Simulation summary

C$_{5}$TiV$_{4}$ (space group R$\bar{3}$m), P = 3 GPa by r2SCAN meta-GGA -> change in volume -0.948 %
La3Cu4Al4 (space group I-43m) by SevenNet-l3i5 (machine-learned potential) -> longitudinal speed of sound in a polycrystal 4.207 km/s, transverse speed of sound in a polycrystal 1.980 km/s, elastic Debye temperature 241.9 K
BS (space group P63mc) by DFT-LDA (remark: doubtful) -> mean Fermi velocity 7.358 10⁵ m/s
Pb2HgS2Cl2 (space group C2/m) by r2SCAN meta-GGA -> volume 29.7 Å³/atom